Computed values

- W₃GeSi₅, film, in (110) orientation,, ~9 Å thick, outermost Ge replaced by Pt: DFT-PBEsol work function 4.68 eV
- Ti₃Pd₃Ge₂Si, film, in (101̄0) orientation,, thickness: approx. 11 Å, indexing: ordered cell, substitution: Pt for outermost Ge: DFT-r2SCAN (remark: doubtful) work function 4.23 eV
- tetragonal Ca₄Zn₃In [I4/mmm], (100)-oriented surface, t_film = 10.4 Å: r²SCAN+D3(BJ)-ATM work function 3.16 eV
- trigonal MnTe₂ [P3̄m1], two-dimensional (2D) nanosheet, 1 monolayer: r²SCAN+rVV10 work function 4.87 eV
- tetragonal Ni₄Cu₃Zn [I4/mmm], (100)-oriented surface, t_film = 7.9 Å: DFT-r2SCAN (remark: doubtful: the cells may be in different spin or electronic states, so their differences needn't come from the stated change) work function 4.93 eV
- orthorhombic RuB [Immm], (010)-oriented surface, t_film = 9.8 Å: DFT-r2SCAN work function 5.47 eV
- Ti₂NbCo, film, in (110) orientation,, thickness: approx. 8 Å, indexing: ordered cell, substitution: Ir for outermost Co: DFT-PBEsol work function 4.30 eV
- tetragonal CaRh₂GaGe [I4mm], (100)-oriented surface, t_film = 10.4 Å: r²SCAN+SOC work function 4.08 eV
- orthorhombic Pd₆Ag₅Bi [Cmmm], (010)-oriented surface, t_film = 18.7 Å: DFT-r2SCAN work function 4.58 eV
- rhombohedral CsCrSe₂ [R3̄m], (112̄0)-oriented surface, t_film = 3.9 Å: r²SCAN+rVV10 work function 3.35 eV
- alpha-ZrSi [Pnma], (110)-oriented surface, t_film = 8.3 Å: r²SCAN+SOC work function 3.93 eV
- tetragonal TaSn₂ [I4/mcm], (101)-oriented surface, t_film = 10.8 Å: optB88-vdW work function 4.51 eV